Calculated properties

formula & case & theory & remark & mean length of the stretching bonds [Å] \\
\hline
amorphous SiO2 with 4.1 Si-CH3 per nm² & band of the symmetric Si-C stretch of CH3 bonded to Si (one mode per cell), 1.5 nm² cell & DFT-PBEsol & one small patch, and a learned potential made the glass & 1.850 \\